Within HSE06, a near-interface Si2O≡Si• center with added F in HfSiO₄/Si(001) (0.7 Å deep in Si, interface 1, top HfSiO₄/Si(001) interface) (remark: one site in one model) is found to have a total spin moment in charge state 0 of 0.00 Bohr magnetons, a shortest bond distance from the F atom, to a neighbouring Si, charge state 0 of 1.607 Å and a q_IAO(F), charge state 0 of -0.54 e.
Within r2SCAN+rVV10//rev-vdW-DF2, the reaction CH3CCH* → CH2CCH* + H* on Al-terminated NiAl(100) (remark: not checked against measurements) is found to have an energy of reaction with all species adsorbed separately of -0.40 eV.
Within r2SCAN on r2SCAN+rVV10 geometries, a surface O atom (bonded to Si, and to Ge of the adsorbate; 0.1 Å above the adsorbate-free surface's top heavy atom) beside the adsorbed product of the step O-Ge(OMe)3* + Sb(SiMe3)3 → O-Ge(OMe)2(Sb(SiMe3)2)* + SiMe3(OMe) (earlier: Ge(OMe)4 binds at O-H and loses OMe as MeOH) on hydroxylated α-cristobalite SiO₂(101) (single silanols, 4.9 OH/nm²) (adsorbed at an areal density of 0.61/nm²) (remark: the product may have lower forms; less sure, as electrons probably drifted into a level that the hole pulls down) is found to have an atoms-in-molecules (AIM) charge on O with the core vacancy present and its charge counted of -0.84 e.
Within r²SCAN, an In dopant on a Zn site adjacent to a N dopant on a Se site (In_Zn–N_Se) in sphalerite ZnSe (charge 0, C3v symmetry, local vibrational mode: the 2nd highest of 2, 2-fold degenerate) is found to have an isotopic shift in harmonic frequency on replacing the defect's ¹⁴N with ¹⁵N of -16.0 cm⁻¹.
Ge-site-doped SiGe (F-43m) with 3.7×10²⁰ Mn atoms per cm³ (1.56% of that sublattice) (ordered alloy, periodically repeated neutral dopants, lattice constants fixed at the undoped r2SCAN values, no SOC) was studied in TASK on r2SCAN geometries (remark: not checked against measurements; its carriers are neither clearly free nor bound; the valence band edge is ill-defined), where its centroid of the minority-spin Mn d resonance in the conduction band, measured from the valence band maximum equals 1.89 eV, its bottom of the minority-spin Mn d level in the conduction band above the valence band edge equals 1.36 eV, its upper edge of the minority-spin Mn d resonance in the conduction band relative to the VBM equals 2.34 eV, its occupancy f of the Mn-d level in the CB (minority spin) equals 0.0 % and its share on Mn of the minority-spin Mn d level in the conduction band equals 40 %.
Within HSE06 ΔSCF on r2SCAN+rVV10 geometries, an S atom (bonded to H and C, and to Zn of the surface) of intact adsorbed EtSH on fluorinated wurtzite ZnO(10-10), with 11.9 F per nm² (coverage 0.75 per nm²) (remark: not checked against measurements; the surface is metastable, as it has a lower form; a bond of the surface opens) is found to have a S 2p3/2 binding energy shift vs. S bound to H and C in gaseous EtSH of 1.81 eV.
SiCl₄(ad) → SiCl₃(ad) + Cl(ad) on Co/Si-terminated CoSi(100) precovered with PF₃ at 3.4 × 10¹⁴ cm⁻² (A = 1.17 nm²) was studied in optB88-vdW//rev-vdW-DF2 (remark: the same calculation in rev-vdW-DF2 missed its lab check on clean surfaces' barriers; DFT didn't follow the whole path), where its transition-state energy relative to the adsorbed reactant equals 0.51 eV and its transition-state destabilisation relative to the clean surface, both energies referenced to the gas (positive = less stable) equals -0.20 eV.
An O atom (bonded to 4 In; 2.92 Å from the defect) at interstitial H (charge -1; as H on metal; nearest metals In at 1.8 Å, In at 2.3 Å, In at 2.7 Å, In at 3.0 Å and Ga at 3.2 Å) in amorphous In-Ga-Zn-O (In:Ga:Zn = 3:1:1) was studied in HSE06 on r2SCAN geometries (remark: such values missed their lab check; a learned potential made the glass; usually not the lowest form at this charge), where its ¹⁷O C_Q equals -1.70 MHz.